DFT results

With PET-OMAD-S+D3(BJ) (machine-learned potential), we obtain for Ga5P2As3 (space group R3m) (+1.5% uniaxial strain along [11-20]) a volume per atom of 21 Å³ per atom.